Simulation summary

r2SCAN run on Zr4Ti2Ga3N3 (C2/c) finished: DOS at the Fermi level = 0.38 per eV per atom
r²SCAN+U run on Sr5Fe4WO15 (C2/m) finished: net spin magnetisation including spin-orbit coupling = 7.99 μB per formula unit